Simulation summary

Formula & Space group & Method & Electron density of states mass [m_e] & Effective density of conduction states at 300 K [per cm³] & Distance to the next conduction band [eV] & Hole mass [m_e] & Hole density of states mass [m_e] & Effective density of valence states at 300 K [per cm³] \\
\hline
C4KN4Tl & I41/a & r²SCAN & 3.4 & 1.6e+20 & 0.14 & 6.1 & 12 & 1.1e+21 \\